Within hybrid DFT (HSE06), AgPS (Pnma) is found to have a calculated smallest direct gap of 0.998 eV.